## monoclinic As2Se3 [C2/m], manganese at the arsenic position (Mn_As) (6-fold site), sublattice concentration 1/12
PBEsol+SOC results
net spin magnetisation per cell: 3.997 Bohr magnetons
largest on-site spin moment: 3.586 Bohr magnetons
largest magnitude of the atomic orbital moment μL: 0.026 Bohr magnetons

## orthorhombic V2Mg3O8 [Cmce], hafnium at the vanadium position (Hf_V), sublattice concentration 1/4
r2SCAN results
net spin magnetisation per cell: 1 Bohr magnetons
largest on-site spin moment: 0.331 Bohr magnetons

## cubic perovskite MnTlCl3 [Pm-3m], indium at the manganese position (In_Mn), sublattice concentration 1/6
N12 results
net spin magnetisation per cell: 3.999 Bohr magnetons
largest on-site spin moment: 4.290 Bohr magnetons

## Na2Te3Mo3O16 [C2], neutral O vacancy (site 6 of 8), 24-atom cell
r²SCAN-L results
net spin magnetisation per cell: 0.000 Bohr magnetons
largest on-site spin moment: 0.777 Bohr magnetons

## monoclinic SnPdSe3 [C2/m], gallium at the palladium position (Ga_Pd), sublattice concentration 1/6
r²SCAN+rVV10 results
net spin magnetisation per cell: 1 Bohr magnetons
largest on-site spin moment: 0.200 Bohr magnetons

## Ba2LaTaO6 [R-3], Ir substituting for Ta, 1 in 4
r2SCAN results
net spin magnetisation per cell: 2 Bohr magnetons

## rhombohedral Co3FeSi4 [R3], neutral iron vacancy (V_Fe), cell size N_atoms = 32
HISS results
remark: doubtful
net spin magnetisation per cell: 10 Bohr magnetons

## wadsleyite (Mg2SiO4) [Imma], Mn substituting for Si, 1 in 8
PBEsol results
net spin magnetisation per cell: 3 Bohr magnetons
largest on-site spin moment: 2.296 Bohr magnetons

## tetragonal Ba3SiO5 [I4/mcm], germanium at the oxygen position (Ge_O) (next to 6 Ba), sublattice concentration 1/20
PBEsol results
net spin magnetisation per cell: 2 Bohr magnetons
largest on-site spin moment: 0.946 Bohr magnetons

## monoclinic VAlSrO5 [C2/c], neutral strontium vacancy (Vac_Sr), cell size N_atoms = 32
r2SCAN results
net spin magnetisation per cell: 2 Bohr magnetons
largest on-site spin moment: 0.745 Bohr magnetons

## alpha-NiMoO4 [C2/m], Al substituting for Ni (site 1 of 2), 1 in 4
PBEsol+U results
net spin magnetisation per cell: 5 Bohr magnetons
largest on-site spin moment: 1.617 Bohr magnetons

## Sr4PbS5 [I4/mmm], Sb substituting for S (next to 6 Sr), 1 in 25
r²SCANh results
net spin magnetisation per cell: 1 Bohr magnetons
largest on-site spin moment: 0.527 Bohr magnetons